First-principles data

| formula | system | theory | remark | result |
|---|---|---|---|---|
| bare TiN(100) | H2 adsorbed on a full inhibitor layer of benzenethiol (bound by PhSH → C6H5S* + ½ H2; 2.8 per nm²), 1.78 nm² cell | r2SCAN+rVV10 | - | Δμ per cell on adsorption (positive for positive end outward) 0.02 e Å; work function change ΔΦ on adsorption -0.02 eV; zero-point correction to the adsorption energy, ΔE_ZPE 0.14 eV; harmonic adsorption entropy at 250 °C and 1 bar -113 J/(mol K) |
| hydrogen-passivated Si0.5Ge0.5(100)-(2×1) surface with a single H on every dimer atom | bis(cyclopentadienyl)ruthenium adsorbed, A = 1.22 nm² per cell | r2SCAN+rVV10 | one random arrangement of the alloy | Δμ per cell on adsorption (positive for positive end outward) 0.18 e Å; zero-point correction to the adsorption energy, ΔE_ZPE 0.01 eV; harmonic adsorption entropy at 250 °C and 1 bar -158 J/(mol K) |
| (2×1)-O/W(110) with 1/2 ML of O at 3-fold sites | bis(ethylcyclopentadienyl)ruthenium adsorbed, A = 1.13 nm² per cell | r2SCAN+rVV10 | - | Δμ per cell on adsorption (positive for positive end outward) 0.46 e Å; work function change ΔΦ on adsorption -0.75 eV; zero-point correction to the adsorption energy, ΔE_ZPE -0.01 eV; harmonic adsorption entropy at 250 °C and 1 bar -177 J/(mol K) |
| amorphous TiO2 with 4.1 OH per nm², carrying the product of O-H* + Ru(acac)3 → O-Ru(acac)2* + Hacac | H2 adsorbed, A = 1.46 nm² per cell | r2SCAN+rVV10 | one patch of a glass that a learned potential made; the precursor's own reaction is doubtful | Δμ per cell on adsorption (positive for positive end outward) 0.02 e Å; zero-point correction to the adsorption energy, ΔE_ZPE 0.09 eV; harmonic adsorption entropy at 250 °C and 1 bar -95 J/(mol K) |
| Co (0001), bare | tricarbonyl(cycloheptatriene)molybdenum adsorbed, A = 0.84 nm² per cell | r2SCAN+rVV10 | - | Δμ per cell on adsorption (positive for positive end outward) 0.71 e Å; work function change ΔΦ on adsorption -1.53 eV; zero-point correction to the adsorption energy, ΔE_ZPE -0.07 eV; harmonic adsorption entropy at 250 °C and 1 bar -244 J/(mol K) |
| bare Ta(110) | bis(ethylcyclopentadienyl)ruthenium adsorbed, 1.23 nm² cell | r2SCAN+rVV10 | the adsorbed molecule has a nearly broken bond | Δμ per cell on adsorption (positive for positive end outward) 1.01 e Å; work function change ΔΦ on adsorption -1.50 eV; zero-point correction to the adsorption energy, ΔE_ZPE -0.20 eV; harmonic adsorption entropy at 250 °C and 1 bar -208 J/(mol K) |
| hydroxylated (0001) surface of hexagonal La2O3 with 10.0 OH groups per nm² | MoF6 adsorbed, A = 1.20 nm² per cell | r2SCAN+rVV10 | includes a surface proton's move; the slab has a lower form; the surface has many forms, and lower ones may exist | Δμ per cell on adsorption (positive for positive end outward) -0.95 e Å; zero-point correction to the adsorption energy, ΔE_ZPE 0.12 eV; harmonic adsorption entropy at 250 °C and 1 bar -208 J/(mol K) |
| Pt (111), bare | tetraisopropoxohafnium adsorbed, A = 1.67 nm² per cell | r2SCAN+rVV10 | its electronic state is in doubt | Δμ per cell on adsorption (positive for positive end outward) 0.84 e Å; work function change ΔΦ on adsorption -0.91 eV; zero-point correction to the adsorption energy, ΔE_ZPE -0.04 eV; harmonic adsorption entropy at 250 °C and 1 bar -265 J/(mol K) |
| wurtzite CoO(0001) with 5.7 bridging OH per nm² (a model of cobalt's native oxide) | bis(ethylbenzene)molybdenum adsorbed, 1.40 nm² cell | r2SCAN+rVV10 | - | Δμ per cell on adsorption (positive for positive end outward) 0.43 e Å; zero-point correction to the adsorption energy, ΔE_ZPE 0.03 eV; harmonic adsorption entropy at 250 °C and 1 bar -200 J/(mol K) |
| amorphous-like RuO2 layer on Ru(0001) with 3.8 surface OH per nm² (modelling Ru's native oxide) | H2O adsorbed on a full inhibitor layer of butanethiol (bound by BuSH + OH* → C4H9S* + H2O; 3.8 per nm²), A = 1.57 nm² per cell | r2SCAN+rVV10 | its electronic state is in doubt; one patch of a glass that a learned potential made | Δμ per cell on adsorption (positive for positive end outward) 0.03 e Å; work function change ΔΦ on adsorption -0.03 eV; zero-point correction to the adsorption energy, ΔE_ZPE 0.12 eV; harmonic adsorption entropy at 250 °C and 1 bar -168 J/(mol K) |
| 4H-SiC(0001), with one H on each top Si atom | methoxo(methyl)bis(methylcyclopentadienyl)hafnium adsorbed, 0.98 nm² cell | r2SCAN+rVV10 | on the hexagonally stacked one of this polytype's two terraces | Δμ per cell on adsorption (positive for positive end outward) -0.22 e Å; zero-point correction to the adsorption energy, ΔE_ZPE 0.00 eV; harmonic adsorption entropy at 250 °C and 1 bar -194 J/(mol K) |
| Cu (111), bare | H2 adsorbed on a full inhibitor layer of 1,3-dimethylimidazol-2-ylidene (bound by IMe → C5H7N2* + ½ H2; 3.4 per nm²), A = 1.48 nm² per cell | r2SCAN+rVV10 | - | Δμ per cell on adsorption (positive for positive end outward) -0.01 e Å; work function change ΔΦ on adsorption 0.02 eV; zero-point correction to the adsorption energy, ΔE_ZPE 0.04 eV; harmonic adsorption entropy at 250 °C and 1 bar -63 J/(mol K) |